Simulation summary

When vacancy-ordered double perovskite Cs2SnCl6 (Fm-3m) is calculated with PBE, the electron effective mass is 0.68 electron masses. We ran r²SCAN+rVV10 on monoclinic SnPtS4 (P2/m, #10) (using the TiPtS4 cell parameters) and found that its electron effective mass is 0.61 electron masses. When tetragonal MgGaAlSe4 (I-4, #82) is calculated with AM05, the electron effective mass is 0.20 electron masses. When tetragonal HfGeO4 (P-4m2, #115) is calculated with PBE, the electron effective mass is 0.26 electron masses. We ran GLLB-SC on trigonal Sc2Ge2Te5 (P-3m1, #164) and found that its electron effective mass is 0.53 electron masses. When tetragonal GeSi3O8 (P-4, #81) (uniaxial strain ε = +3% along [100]) is calculated with GLLB-SC, the electron effective mass is 0.69 electron masses. We ran PBEsol on monoclinic Ga4TeSe2S (Cm, #8) (+2.4% (001) biaxial strain, out-of-plane dimension fixed) and found that its electron effective mass is 0.19 electron masses. We ran PBEsol on tetragonal BaCaZr2O6 (P4/mmm, #123) (using the SrCaZr2O6 cell parameters) and found that its electron effective mass is 0.47 electron masses. We ran rVV10 on HfGeTi2O8 (Pmm2) (-3% biaxial strain in the (001) plane, other dimensions held) and found that its electron effective mass is 0.56 electron masses. We ran PBE on Pb2CdSeTe2 (P-3m1) (remark: doubtful: the gap is so narrow that the bands may be inverted) and found that its electron effective mass is 0.19 electron masses. When cubic CdZnSc4O8 (F-43m, #216) is calculated with PBE, the electron effective mass is 0.40 electron masses. We ran PBEsol on monoclinic ScYO3 (C2/m, #12) (remark: doubtful) and found that its electron effective mass is 1.77 electron masses. We ran GFN1-xTB (tight binding) on willemite-II Si3N4 (I-43d, #220) ((111) biaxial strain, ε = +1%) and found that its electron effective mass is 0.70 electron masses. As measured, Si3N4 (amorphous) has an electron mass of 0.5 m_e (film, approximate value). We ran SCAN on tetragonal LiAsO2 (P4mm, #99) and found that its electron effective mass is 0.40 electron masses. When cubic KBaZrNbO6 (F-43m, #216) is calculated with SCAN, the electron effective mass is 0.51 electron masses. When rhombohedral Zn4Sn2SiGeO12 (R3, #146) (pressurized to 10 GPa) is calculated with PBE, the electron effective mass is 0.23 electron masses.